r2SCAN+rVV10 run on a free-standing (101) film of 6 cation layers cut from tetragonal (P42/nmc) Hf0.5Zr0.5O2, indexed on a 3.6 × 3.6 × 5.2 Å cell, Hf and Zr in alternate planes, bare, doped with 1 Ca for Hf and 1 O vacancy per 45 Å² cell, dopants in the second cation layer (remark: not checked against measurements; the doped film is only metastable) finished: solution energy per Ca, taking up rock-salt CaO and giving off monoclinic HfO2 = -0.872 eV per Ca, vacuum-level offset of the doped film minus that of the undoped film (dopant-side face relative to the opposite face) = -0.91 eV
PBEsol on r2SCAN+rVV10 geometries run on a free-standing (001) film of 6 cation layers cut from monoclinic (P21/c) ZrO2, 2×1 cell, bare, doped with 1 Ca for Zr and 1 O vacancy per 54 Å² cell, dopants in the outermost cation layer (remark: not checked against measurements) finished: solution energy per Ca, taking up rock-salt CaO and giving off monoclinic ZrO2 = -0.628 eV per Ca, vacuum-level offset of the doped film minus that of the undoped film (dopant-side face relative to the opposite face) = -1.37 eV
LDA on r2SCAN+rVV10 geometries run on isolated slab with 6 metal-atom layers built from bulk ferroelectric Pca21 HfO2 in the (001) orientation, polar axis ∥ c, 1×2 cell (52 Å²), per cell: 2 OH⁻ added on the (+) face, as many H⁺ on the (−) face, 1 mid-film Hf replaced by Ca, 1 O vacancy (remark: not checked against measurements; includes a lasting rearrangement of the host; includes a rearrangement of a face) finished: solution energy per Ca, taking up rock-salt CaO and giving off monoclinic HfO2 = -0.121 eV per Ca
one-shot HSE06 on r2SCAN+rVV10 orbitals and geometries run on a free-standing (0001) film of 7 cation layers cut from α (corundum, R-3c) Al2O3, indexed on a 4.8 × 4.8 × 13.0 Å cell, 2×2 cell, bare, doped with 2 Ca for Al and 1 O vacancy per 78 Å² cell, dopants in the middle layers (remark: not checked against measurements; includes a lasting rearrangement of the host) finished: solution energy (taking up rock-salt CaO and giving off corundum) = 2.136 eV per Ca